Mo(110), with half a layer of O in threefold hollows (2×1), then modified (added Cl: 3.6 per nm²), recoil ejection of Cl from the surface, primary knock-on atom Cl in the topmost position, 3 Cl–Mo bonds to the slab, directed along the normal toward vacuum, 1.12 nm² cell, 0 K / RPBE on r2SCAN geometries (remark: the same calculation in r2SCAN missed its lab check on differences between elements' cohesive energies) / frozen-atom removal energy (to take neutral Cl far away with every atom frozen) 3.48 eV
Si(110) surface capped with one H per outermost atom and then modified by adding HCl at an areal density of 2.4 nm⁻², recoil ejection of H from the surface, outward normal impulse on an outermost hydrogen atom bound to 1 surface silicon atom, 1.25 nm² simulation cell at 0 K / PBEsol on r2SCAN geometries (remark: the same calculation in r2SCAN missed its lab check on differences between elements' cohesive energies) / frozen-atom removal energy (to take neutral H far away with every atom frozen) 3.72 eV
a-SiO2 with 2.1 OSi(CH3)3 and 2.1 OH per nm², recoil ejection of Si(OH)2 from the surface, T = 0 K, supercell area 1.45 nm², outward normal recoil of the whole Si(OH)2 species, with its Si atom 4.83 Å deeper than the topmost atom and 2 Si–O bonds to the surface / RPBE on r2SCAN geometries (remark: not checked against measurements; a learned potential made the glass) / frozen-atom removal energy (to take neutral Si(OH)2 far away with every atom frozen) 9.26 eV
clean Al(111) + 3.6 Br/nm², recoil ejection of Br from the surface, outward normal impulse on an outermost bromine atom bound to 1 surface aluminum atom, 0.83 nm² simulation cell at 0 K / PBEsol on r2SCAN geometries (remark: the same calculation in r2SCAN missed its lab check on differences between elements' cohesive energies) / frozen-atom removal energy (to take neutral Br far away with every atom frozen) 3.23 eV
Si0.5Ge0.5 (100) (2×1) dimer-reconstructed surface, one H per dimer atom, with 13.1 extra O/nm², recoil ejection of SiO2(OH)2 from the surface, kick along the outward normal to the group SiO2(OH)2 as a whole with ligands that it shared with its neighbours, which has 1 O-Ge and 1 O-Si bonds to the surface and whose Si lies 1.80 Å below the highest atom, 1.22 nm² cell at 0 K / HSE06 on r2SCAN geometries (remark: not checked against measurements) / frozen-atom removal energy (to take neutral SiO2(OH)2 far away with every atom frozen) 10.21 eV
monoclinic HfO2(001) fluorinated with 7.6 bridging F/nm², recoil ejection of Hf from the surface, kick 25° from the outward normal at a random open azimuth to the Hf atom, which has 4 Hf-O and 2 Hf-F bonds to the surface and lies 1.13 Å below the highest atom, 1.06 nm² cell at 0 K / r2SCAN+rVV10 on r2SCAN geometries (remark: not checked against measurements) / frozen-atom removal energy (to take neutral Hf far away with every atom frozen) 25.73 eV
hydroxylated α-Al2O3(0001), with 15.3 bridging OH per nm², then modified (OH replaced by Cl: 0.7 per nm²), recoil ejection of Cl from the surface, kick along the outward normal to the Cl atom, which has 1 Cl-Al bond to the surface and is outermost, 1.37 nm² cell at 0 K / HSE06 on r2SCAN geometries (remark: not checked against measurements) / frozen-atom removal energy (to take neutral Cl far away with every atom frozen) 5.17 eV
p(2×2)-reconstructed Ge(100) slab (initially adsorbate-free, tilted dimers) with HCl added at an areal density of 0.8 nm⁻², recoil ejection of Cl from the surface, outward normal impulse on an outermost chlorine atom bound to 1 surface germanium atom, 1.28 nm² simulation cell at 0 K / PBEsol on r2SCAN geometries (remark: the same calculation in r2SCAN missed its lab check on differences between elements' cohesive energies) / frozen-atom removal energy (to take neutral Cl far away with every atom frozen) 3.89 eV
bare Cu(100), recoil ejection of Cu from the surface, kick 25° from the outward normal at a random open azimuth to the Cu atom, which has 8 Cu-Cu bonds to the surface and is outermost, 1.01 nm² cell at 0 K / r2SCAN+rVV10 on r2SCAN geometries (remark: the same calculation in r2SCAN missed its lab check on differences between elements' cohesive energies) / frozen-atom removal energy (to take neutral Cu far away with every atom frozen) 4.80 eV
initially bare amorphous InGaZnO4, then modified (O replaced by 2 F: 0.9 per nm²), recoil ejection of F from the surface, kick along the outward normal to the F atom, which has 1 F-In and 1 F-Ga bonds to the surface and is outermost, 1.16 nm² cell at 0 K / HSE06 on r2SCAN geometries (remark: not checked against measurements; a learned potential made the glass) / frozen-atom removal energy (to take neutral F far away with every atom frozen) 5.65 eV
MgO(100) with 2 F substituted for each O at 11.4 per nm², from the bare surface, recoil ejection of O from the surface, primary knock-on atom O, 2.09 Å deeper than the outermost atom, 4 O–Mg bonds to the slab, directed along the normal toward vacuum, 1.41 nm² cell, 0 K / HSE06 on r2SCAN geometries (remark: not checked against measurements) / frozen-atom removal energy (to take neutral O far away with every atom frozen) 9.29 eV